First-principles data

Calculations on an isolated Ir adatom on Ir(111) biaxially stretched by 1.5% with r2SCAN+rVV10 yield a nearest Ir neighbor distance at the minimum-energy binding site of 2.41 Å, a height above the topmost atom of the clean surface at the most stable adsorption site of 1.67 Å, a net atomic charge from Bader analysis at the most stable site of -0.07 e, a magnitude of the Hirshfeld atomic spin population N↑ − N↓ of the adatom at the minimum-energy site of 0.66 Bohr magnetons and a hcp−fcc hollow-site energy difference of -0.154 eV.